{"formula": "hafnium titanium nitride (Hf₃TiN₂)", "sg": "No. 38", "case": "(010)-oriented surface, top layer Hf, then HfTiN₂", "xc": "r2SCAN", "change in distance of the outermost Hf atoms from the slab midplane on relaxation [Å]": -0.17}
{"formula": "YSc3Se6", "sg": "P21/m", "case": "Y on Sc's site, site 2e at 0.71 0.25 0.98, in the growth that favours it most", "xc": "r2SCAN with HSE06 band edges", "defect formation energy of the 0 charge state for E_F at the valence band edge [eV]": 0.01}
{"formula": "rutile SnO₂", "case": "nitrogen–tantalum defect pair (N_O–Ta_Sn)", "xc": "r2SCAN", "remark": "N_O–Ta_Sn(+6) may not be converged; the host may rearrange around N_O–Ta_Sn(+6)", "(+6/+1) transition level above the valence band [eV]": -0.36}
{"formula": "CdTeS (88.6% S)", "sg": "No. 216", "case": "random solid solution", "xc": "r2SCAN+rVV10", "ΔH_f [eV per atom]": -0.74}
{"formula": "cesium cadmium tin selenide (Cs₂CdSn₃Se₈)", "sg": "No. 19", "xc": "r2SCAN+rVV10", "theoretical band-gap energy [eV]": 1.53, "lab value": "band gap = 2.16 eV (orthorhombic)"}
{"formula": "Al17 N3 O21", "sg": "No. 1", "case": "missing nitrogen atom (v_N), site 1a at 0.86 0.09 0.84", "xc": "r2SCAN with HSE06 band edges", "remark": "further charges may be stable", "(0/−1) acceptor level above the valence band [eV]": 5.79, "(0/−1) acceptor level below the conduction band [eV]": 0.08}
{"formula": "SrGa₂Si₂O₈ feldspar", "case": "antisite gallium on the strontium sublattice (Ga_Sr), in the growth that favours it most", "xc": "r2SCAN with HSE06 band edges", "formation energy (E_F = E_g/2) [eV]": 2.47}
{"formula": "ruthenium boride (Ru₂B₃)", "sg": "No. 194", "case": "dilute tantalum incorporated on the ruthenium sublattice (Ta_Ru)", "xc": "r2SCAN", "remark": "with a chemical potential of -0.76 eV for the replaced atom", "solution energy relative to the elemental solute [eV]": -0.46}
{"formula": "zinc tungsten nitride (Zn₃WN₄)", "sg": "No. 31", "case": "(001)-oriented surface, top layer N, then Zn₃W, from the bulk band edges", "xc": "r2SCAN", "valence band maximum below the vacuum level [eV]": 7.74}
{"formula": "S1 Se3 Zn4", "sg": "No. 215", "xc": "r2SCAN", "E_hull [meV per atom]": 7, "cohesive energy (E_coh) [eV per atom]": 2.93, "volumetric mass density [g/cm³]": 5.02}
{"formula": "alpha-MnSO₄ (011)", "case": "top layer 2 O, then 2 O and S", "xc": "r2SCAN+U", "occupied surface-state energy relative to the VBM [eV]": 0.38, "bulk CBM minus lowest unoccupied surface-state energy [eV]": 0.44, "mean tensile surface stress (τ_11 + τ_22)/2 [N/m]": 0.9}
{"formula": "eta-carbide W₆Fe₆C (100)", "case": "top layer a half layer of Fe, then 2 Fe and W", "xc": "r2SCAN", "magnetization integrated within the sphere around each topmost Fe atom [μB]": 2.92}
{"formula": "molybdenite (MoS₂)", "sg": "No. 194", "case": "calcium incorporated on the molybdenum sublattice (Ca_Mo)", "xc": "r2SCAN+rVV10 with HSE06 band edges", "remark": "further charges may be stable", "(0/−1) acceptor level above the valence band [eV]": 0.27, "(0/−1) acceptor level below the conduction band [eV]": 1.20, "(−1/−2) double acceptor level above the valence band [eV]": 0.74, "(−1/−2) double acceptor level below the conduction band [eV]": 0.73}
{"formula": "intermetallic CaIrZn₃", "sg": "No. 129", "case": "Cu in dilute solid solution", "xc": "r2SCAN", "remark": "it replaces Ir", "heat of solution ΔH_sol at the solubility limit [eV]": 0.08, "volume change [Å³ per solute atom]": -3.7}
{"formula": "K2NiF4-type Ca₂GeO₄", "case": "nitrogen incorporated on the oxygen sublattice (N_O), site 4c at 0 0.5 0", "xc": "r2SCAN with HSE06 band edges", "remark": "further charges may be stable", "(+3/+2) triple donor level above the valence band [eV]": 0.53, "(+3/+2) triple donor level below the conduction band [eV]": 4.55, "(+2/0) transition level above the valence band [eV]": 1.35, "(+2/0) transition level below the conduction band [eV]": 3.73, "(0/−1) acceptor level above the valence band [eV]": 2.02, "(0/−1) acceptor level below the conduction band [eV]": 3.06}
{"formula": "Ca1 Fe2 O24 P6 Ti2 (011̄2)", "sg": "No. 146", "case": "top layer CaO (out of CaO₃), then O, from the bulk band edges", "xc": "HSE06", "valence band maximum below the vacuum level [eV]": 8.78}
{"formula": "Mo₅SiB₂ T2 phase (110)", "case": "top layer B, then Mo₄B₂", "xc": "r2SCAN", "E_vac − E_F [eV]": 4.76}
{"formula": "Br1 Pu1 S1", "sg": "No. 59", "xc": "HSE06", "theoretical monolayer energy gap [eV]": 2.67}
{"formula": "calcium yttrium zirconium oxide (CaY₂ZrO₆)", "sg": "No. 146", "case": "missing zirconium atom (v_Zr)", "xc": "HSE06", "(−2/−4) transition level above the valence band [eV]": 2.35, "(−2/−4) transition level below the conduction band [eV]": 3.87}
{"formula": "Cd2 H2 O6 S1", "sg": "No. 15", "case": "missing cadmium atom (v_Cd)", "xc": "HSE06", "(+2/+1) double donor level above the valence band [eV]": 0.38, "(+2/+1) double donor level below the conduction band [eV]": 4.20}
{"formula": "thallium copper tantalum sulfide (Tl₃Cu₃Ta₂S₈)", "sg": "No. 5", "case": "antisite thallium on the copper sublattice (Tl_Cu), site 4c at 0.13 0.25 0.68, in the growth that favours it most", "xc": "r2SCAN+rVV10 with HSE06 band edges", "remark": "further charges may be stable", "defect formation energy of the +2 charge state for E_F at the valence band edge [eV]": 0.59, "defect formation energy of the 0 charge state for E_F at the valence band edge [eV]": 1.31}
{"formula": "cubic Lu₂O₃", "case": "missing oxygen atom (v_O)", "xc": "DD-RSH-CAM", "PL band width W(300 K) for hole capture by the +1 state [eV]": 0.65}
{"formula": "olivine-type MgAl₂S₄", "case": "interstitial hydrogen (Hᵢ), in the growth that favours it most", "xc": "r2SCAN with HSE06 band edges", "defect formation energy of the +1 charge state for E_F at the valence band edge [eV]": -0.31, "defect formation energy of the 0 charge state for E_F at the valence band edge [eV]": 2.93, "defect formation energy of the -1 charge state for E_F at the valence band edge [eV]": 4.37}
{"formula": "F1 O4 P1 Zr1", "sg": "No. 15", "case": "antisite oxygen on the fluorine sublattice (O_F)", "xc": "r2SCAN with HSE06 band edges", "remark": "further charges may be stable", "(0/−1) acceptor level above the valence band [eV]": 1.51, "(0/−1) acceptor level below the conduction band [eV]": 4.63}